r2SCAN gives Hf$_3$Zn (Pm$\bar{3}$m) a density of 12.63 g/cm³, a mean distance to the nearest neighbour of 3.034 Å, a lattice constant a of 4.290 Å and a mean distance from the Hf site to its 12 nearest neighbours of 3.034 Å.